DFT results

Compound  Symmetry  Theory  Modulus of rigidity [GPa]  E-modulus [GPa]  Poisson's ratio ν  Mass per unit volume [g/cm3]  Bulk modulus B [GPa]  Elastic anisotropy (universal index)
Sc3CuN  Imma  DFT-r2SCAN  67.2  169  0.26  4.34  117  0.08